First-principles data

[GW (G0W0@r2SCAN)] La3AgSnS7 (lanthanum silver tin sulfide) (P6_3, hexagonal), start: r²SCAN: theoretical Eg = 3.28 eV
[HSE06] Bi3WO7 (bismuth tungsten oxide) (C2, monoclinic): theoretical Eg = 1.37 eV
[r2SCAN+rVV10] intermetallic Li2BaAu3 (P6/mmm, hexagonal): theoretical Eg = 0.00 eV
[G0W0 with spin-orbit coupling] Ge4SiSe6 (Cc): theoretical Eg = 1.79 eV
[r²SCAN] intermetallic Mn6RhPt (P4/mmm, tetragonal): theoretical Eg = 0.00 eV
[HSE06] BaTm2O4 (Cmcm) (remark: 4f levels left out): theoretical Eg = 4.42 eV
[PBE0] Ca7LaF16 (calcium lanthanum fluoride) (Fm-3m, cubic): theoretical Eg = 1.55 eV
[G0W0 with spin-orbit coupling] Sr2PoO (P4/nmm, tetragonal): theoretical Eg = 2.75 eV
[rev-vdW-DF2] LiHf3S6 (lithium hafnium sulfide) (P-3m1, trigonal): theoretical Eg = 0.00 eV
[DD-RSH-CAM with spin-orbit coupling] Ba2MgO3 (C2/c): theoretical Eg = 6.49 eV
[HSE06] Bi3SbSe3 (P2_1/m, monoclinic) (remark: without spin-orbit coupling): theoretical Eg = 0.69 eV
[r2SCANh] Mg2In2Te5 (P-3m1): theoretical Eg = 1.29 eV